O_i in amorphous InGaZnO4 (charge -2, as an oxide ion, with O bonded to Ga at 1.94 Å, Ga at 2.02 Å, In at 2.22 Å, In at 2.36 Å) was studied in r²SCAN (remark: a learned potential made the glass), where its ω_max of the defect (harmonic, host fixed) equals 533 cm⁻¹ and its q_Bader of that O equals -1.33 e.